First-principles data

Task: estimate the r2SCAN+rVV10 result for the reaction GaCl3(g) → GaCl2* + Cl* (dissociative adsorption) at two neighbouring rebonded atoms at a step's foot (bare Si and bare Si) on otherwise H-covered Si(001)-2×1 with rebonded SB steps (4.73 nm² cell) (remark: this method missed its lab check on barriers; no saddle was found).
Answer: E_act, measured from the start of the reaction coordinate 0.00 eV

Task: estimate the optB88-vdW//r2SCAN+rVV10 result for the reaction O-H* + Mo(NtBu)2(NMe2)2 → O-Mo(NtBu)2(NMe2)* + HNMe2 (Mo(NtBu)2(NMe2)2 = bis(tert-butylimido)bis(dimethylamido)molybdenum) on methylated a-SiO2 representing SiOCH, with surface densities of 2.8 nm⁻² for Si-CH3 and 1.4 nm⁻² for OH (simulation cell cross-section 1.45 nm²) (remark: r2SCAN+rVV10 missed its lab check on barriers; one patch of a glass that a learned potential made; the slab may have a lower form).
Answer: activation barrier relative to the adsorbed state 0.22 eV and E_TS relative to the separated reactants -1.11 eV

Task: estimate the HSE06-D3(BJ)//r2SCAN+rVV10 result for the reaction SnCl4 → SnCl3* + Cl* on H-terminated Ge(100)-(2×1), one H per surface dimer atom (simulation cell cross-section 1.28 nm²) (remark: r2SCAN+rVV10 missed its lab check on barriers; a lower path may exist).
Answer: activation barrier relative to the adsorbed state 1.56 eV and E_TS relative to the separated reactants 0.92 eV

Task: estimate the r2SCAN+rVV10 result for the reaction P (adatom) + Si (top layer) → P (top layer) + Si (adatom) (an adatom's exchange into the top layer) on clean 2×1 surface of pseudomorphic Si0.5Ge0.5(001) with the Si in-plane lattice parameter (in-plane strain −2.0%) (periodic surface cell, 2.36 nm²) (remark: not checked against measurements; one random arrangement of the alloy).
Answer: barrier height 1.11 eV, reverse activation barrier E_a(rev) 0.97 eV and ΔE‡_overall, largest rise from any state to a subsequent one 1.11 eV